(100) zircon-type yttrium arsenate surface (#141), top layer O, then YAsO2; r2SCAN meta-GGA; surface energy: 0.7 J m-2
Mg2CdTe3 (#9), cadmium-on-magnesium antisite, under growth conditions most conducive to the defect, on the 4a site at (0, 0.08, 0); r2SCAN+rVV10 with HSE06 band edges; formation energy ΔE_f with the Fermi level at the center of the bandgap: -0.01 eV
monoclinic zirconia (#14), complex of fluorine replacing oxygen and chlorine replacing oxygen; r2SCAN meta-GGA (remark: the host may rearrange around Cl_O(+3)); pairing energy (energy cost of separating the pair) for (Cl_O-F_O) (q = +4) from Cl_O (q = +3) + F_O (q = +1): -0.44 eV
zinc-blende boron nitride, diffusion of interstitial carbon, charge state 0; r2SCAN meta-GGA (remark: this method missed its lab check); 3D migration barrier: 1.81 eV
Tb3CuSiSe7 (P63), Co on Cu's site; r2SCAN with HSE06 band edges (remark: 4f levels left out); donor level (0/+) above E_v: 0.92 eV; donor level (0/+) below E_c: 1.43 eV; acceptor level (-/0) above E_v: 2.35 eV; acceptor level (-/0) below E_c: 0.01 eV
(0001) Ni2Te surface (#164), top layer Te, then Ni; r2SCAN+rVV10; cleavage energy E_cl: 29.7 meV/Å²; mean tensile surface stress (τ_11 + τ_22)/2: 0.1 N/m
ordered ZnSe0.5S0.5 (#115), lithium replacing zinc; r2SCAN with HSE06 band edges (remark: further charges may be stable); no. of unpaired e⁻ (charge 0): 1; no. of unpaired e⁻ (charge -1): 0.00
(101) SmSF surface (#129), top layer S, then F, from the bulk band edges; r2SCAN meta-GGA (remark: 4f levels left out); ionization potential: 6.3 eV
Cu4Zr7S16 (R3m), Zr vacancy, site 3a at 0 0 0.81, in the growth that favours it most; r2SCAN with HSE06 band edges (remark: further charges may be stable); formation energy ΔE_f with the Fermi level at the center of the bandgap: 2.80 eV
(001) AuSn4 surface (#88), top layer a half layer of Au, then 2 Sn; r2SCAN meta-GGA; electron work function: 4.2 eV
ordered CdTe0.25Se0.75 (#215); r2SCAN+rVV10; nearest-neighbour bond length d(Cd–Se): 2.66 Å; nearest-neighbour bond length d(Cd–Te): 2.78 Å
(10-11) potassium hexachlorocadmate surface (#167), top layer K, then Cl, from the bulk band edges; HSE06 hybrid DFT; ionization potential: 7.2 eV